Computed values

Q: What does PBEsol give for Ge on Al's site in α-Al2O3 in R-3c (charge -3, Ge relaxed off the site)?
A: The d(Ge–O) for the 3 closest O neighboring Ge or its starting site is 2.07 angstrom, the spring constant for stretching between germanium and each of the 3 closest oxygen atoms adjacent to it or to its initial position is 6.5 eV/Å², the d(Ge–O) for the 4th–6th nearest O atoms among those neighbouring Ge or its original site is 2.73 angstrom and the stretching constant k(Ge–O) for the 4th–6th nearest O among atoms neighboring Ge or its starting site is 1.8 eV/Å².

Q: What does DD-RSH-CAM give for Cr$_\text{Si}$ in ordered Ge$_{0.25}$Si$_{0.75}$ in P$\bar{4}$m2, No. 115 (ordered alloy, Wyckoff position 2g with 2 Si and 2 Ge neighbors at an average distance of 2.38 Å) (remark: this method missed its lab check)?
A: The highest thermodynamically stable charge state is 0.00 e and the lower limit of the stable charge states is -1 e.

Task: estimate the ωB97X-D3(BJ) result for gaseous AlMe2I (name: iododimethylaluminium).
Answer: vibrational zero-point energy 1.970 eV

Task: estimate the ωB97M-V//PBE0-D3(BJ) result for gaseous Ru(allyl)2(CO)2.
Answer: multiplicity of the most stable spin state 1

Task: estimate the r2SCAN+rVV10//rev-vdW-DF2 result for HCOO adsorbed on Ru(0001) precovered with 0.6 cymene per nm² (1.59 nm² cell, cymene: p-cymene) (remark: the same calculation in rev-vdW-DF2 missed its lab check on clean surfaces; the clean surface's cell may differ in width).
Answer: ΔΔE_ads vs. clean surface (positive = weaker binding) -0.02 eV

Q: What does transition-state theory on ωB97M-V//r2SCAN+rVV10 give for the reaction [C5H7O2]* + RuCp2 → C5H5* + [C5H7O2]Ru(C5H5) (RuCp2 = bis(cyclopentadienyl)ruthenium) at a full inhibitor layer of acetylacetone (enol) (bound by Hacac + NH2* → C5H7O2* + NH3; 3.4 per nm²), less one molecule per cell, on amorphous Si$_{3}$N$_{4}$, surface groups: 4.3 NH$_{2}$/nm² + 4.3 NH/nm² (lateral cell area 1.16 nm², under 10 Pa of gas) (remark: not checked against measurements; from a constrained structure, not a true saddle; its edge-sharing tetrahedra may be unusually reactive; one patch of a glass that a learned potential made; the slab has a lower form; with estimated vibrations)?
A: The log k (base 10, k in s⁻¹) for the surface reaction from the adsorbed state at 250 °C is -44.3.

Q: What does transition-state theory on r2SCAN+rVV10 give for the reaction [C2H6N]* + WCl5 → Cl* + [C2H6N]WCl4* at a full inhibitor layer of bis(dimethylamino)dimethylsilane (bound by SiMe2(NMe2)2 → SiC4H12N* + C2H6N*; 1.1 per nm²) on clean (100) surface of TiN (lateral cell area 1.78 nm², under 10 Pa of gas) (remark: not checked against measurements; from a constrained structure, not a true saddle; its electronic state is in doubt; the constraint may raise the top; the top lies beyond the product, and no barrier on the way was located; with estimated vibrations)?
A: The log10 of the first-order pre-exponential factor for reaction of the adsorbed species in s⁻¹ at 400 °C is 13.2.

Task: estimate the r2SCAN+rVV10 result for one H2 molecule in amorphous Si$_{46}$N$_{32}$C$_{26}$H$_{28}$ (SiCN:H, [H] = 21 at.%) (bottleneck of one supercell, Si8C4N4 ring, centered 1.62 Å from the nearest atom of the pristine host, shortest guest–host distance 1.57 Å for H···H) (remark: the glass is a bond-switching model; for the intact gas, which may also react with the glass).
Answer: length of the jump through the saddle point 6.0 angstrom, max net atomic shift over the hop (glass atoms only) 0.1 angstrom, barrier height of that single hop above the higher of its two minima, at coarser numerical settings 0.26 eV and diffusion barrier of that individual hop from its more stable site, with coarser settings 0.74 eV